At the r²SCAN+rVV10 with HSE06 band edges level, Zn2V2O7(110) (C2/m) deposited on AlN(10-10) (P63mc) shows a VBO (film − the substrate) of -1.81 eV and a CBO (film − the substrate) of -4.00 eV.

According to r²SCAN+rVV10 with HSE06 band edges, Ge(100) (Fd-3m) deposited on SrP(10-10) (P-62m) has a VBO (film − the substrate) of 0.526 eV and a CBO (film − the substrate) of 0.0611 eV.

At the r²SCAN+rVV10 with HSE06 band edges level, XeF3(11-1) (P21/c) deposited on Ba2SnO4(001) (I4/mmm) shows a VBO (film − the substrate) of -1.72 eV and a CBO (film − the substrate) of -1.91 eV.

At the r²SCAN+rVV10 with HSE06 band edges level, P21/c SrBiO3(011) on F-43m SiC(111)A, fit 3 shows a VBO (film − the substrate) of 0.292 eV and a CBO (film − the substrate) of -0.842 eV.

According to r²SCAN+rVV10 with HSE06 band edges, Bi2Te3(0001) (R-3m) deposited on NaScO2(10-14) (R-3m) has a VBO (film − the substrate) of 0.788 eV and a CBO (film − the substrate) of -4.74 eV.

According to r²SCAN+rVV10 with HSE06 band edges, LaCuO2(11-20) (R-3m) deposited on TiO2(100) (P42/mnm) has a VBO (film − the substrate) of 2.16 eV and a CBO (film − the substrate) of 2.60 eV.

According to r²SCAN+rVV10 with HSE06 band edges, RbSmS2(0001) (R-3m) deposited on Tm2O2S(0001) (P-3m1) (remark: 4f levels left out) has a VBO (film − the substrate) of 2.99 eV and a CBO (film − the substrate) of 1.95 eV.

According to r²SCAN+rVV10 with HSE06 band edges, CdTe(110) (F-43m) deposited on Rb2S5(001) (P212121) has a VBO (film − the substrate) of 0.572 eV and a CBO (film − the substrate) of -0.894 eV.

According to r²SCAN+rVV10 with HSE06 band edges, Ga2O3(01-12) (R-3c) deposited on TaON(100) (P21/c) has a VBO (film − the substrate) of -1.50 eV and a CBO (film − the substrate) of 0.0579 eV.

According to r²SCAN+rVV10 with HSE06 band edges, R-3c Ga2O3(01-12) on C2/c Ta2O5(100) has a VBO (film − the substrate) of -0.379 eV and a CBO (film − the substrate) of -0.431 eV.

According to r²SCAN+rVV10 with HSE06 band edges, R-3m Bi2Te3(0001) on P-3m1 TiS2(0001) has a VBO (film − the substrate) of 0.137 eV and a CBO (film − the substrate) of -0.216 eV.

According to r²SCAN+rVV10 with HSE06 band edges, Cc Cu2SiS3(010) on Fm-3m NaI(110) has a VBO (film − the substrate) of 1.58 eV and a CBO (film − the substrate) of -0.383 eV.

At the r²SCAN+rVV10 with HSE06 band edges level, F-43m ScPtSb(110) on P63/mmc BN(0001) shows a VBO (film − the substrate) of 3.18 eV and a CBO (film − the substrate) of -1.56 eV.

At the r²SCAN+rVV10 with HSE06 band edges level, SiGe(110) (F-43m) deposited on CaPdF6(01-12) (R-3) shows a VBO (film − the substrate) of 3.69 eV and a CBO (film − the substrate) of 0.266 eV.

At the r²SCAN+rVV10 with HSE06 band edges level, P-4m2 InGaAs2(100) [zincblende (110)] on Cmc21 BaMgF4(010) shows a VBO (film − the substrate) of 6.16 eV and a CBO (film − the substrate) of -2.74 eV.

According to r²SCAN+rVV10 with HSE06 band edges, BN(0001) (P63/mmc) deposited on CdAs2(100) (I4122) has a VBO (film − the substrate) of -3.02 eV and a CBO (film − the substrate) of 1.58 eV.

At the r²SCAN+rVV10 with HSE06 band edges level, SrTiO3(110) (Pm-3m) deposited on SrY2O4(001) (Pnma) shows a VBO (film − the substrate) of 0.160 eV and a CBO (film − the substrate) of -1.81 eV.

At the r²SCAN+rVV10 with HSE06 band edges level, I4/mmm Bi2O2Se(101) on F-43m GaSb(100), fit 2 shows a VBO (film − the substrate) of -1.26 eV and a CBO (film − the substrate) of -0.924 eV.

According to r²SCAN+rVV10 with HSE06 band edges, CdS(110) (F-43m) deposited on CdTe(110) (F-43m) has a VBO (film − the substrate) of -0.715 eV and a CBO (film − the substrate) of 0.103 eV. In experiments on the interface of CdTe with CdS, the valence band offset is 0.94 eV (in size) and the conduction band offset is 0.03 eV (CdTe's edge is the higher, approximate, actual solar-cell interface).

According to r²SCAN+rVV10 with HSE06 band edges, InGaP2(112) (P-4m2) [zincblende (110)] deposited on Cu3TaS4(110) (P-43m) has a VBO (film − the substrate) of 0.423 eV and a CBO (film − the substrate) of -0.643 eV.

At the r²SCAN+rVV10 with HSE06 band edges level, I41/amd YPO4(100) on R-3m KYS2(0001) shows a VBO (film − the substrate) of -5.81 eV and a CBO (film − the substrate) of -1.19 eV.

At the r²SCAN+rVV10 with HSE06 band edges level, SiC(110) (F-43m) deposited on Bi2Te2S(0001) (R-3m), coincidence cell 2 shows a VBO (film − the substrate) of -0.916 eV and a CBO (film − the substrate) of 1.07 eV.

At the r²SCAN+rVV10 with HSE06 band edges level, P42/mmc PtS(110) on Immm CsO(011) shows a VBO (film − the substrate) of 0.165 eV and a CBO (film − the substrate) of -1.50 eV.

According to r²SCAN+rVV10 with HSE06 band edges, CaTiO3(100) (Pnma) deposited on Si2N2O(110) (Cmc21) has a VBO (film − the substrate) of -0.862 eV and a CBO (film − the substrate) of -3.59 eV.